At the r2SCAN level, Ta8 Ti1 W2 [C2/m] shows a shortest Ta–W bond length of 2.73 Å and a shortest Ti–Ta bond length of 2.80 Å.
At the r2SCAN+U+rVV10 level, Cl4 I2 K2 Mo1 [C2/m] shows a shortest Mo–Cl bond length of 2.38 Å, a shortest Mo–I bond length of 2.81 Å and a shortest K–Cl bond length of 3.28 Å.